{"formula": "trigonal ordered Mg₀.₅Zn₀.₅O", "sg": "P3m1, no. 156", "case": "(11-20) facet, 9.9 Å thick film", "xc": "HSE06@PBE", "VBM depth below vacuum [eV]": 7.25}
{"formula": "t-HfO₂", "case": "(100) facet, 5.3 Å thick film", "xc": "GGA-PBEsol", "VBM depth below vacuum [eV]": 4.62}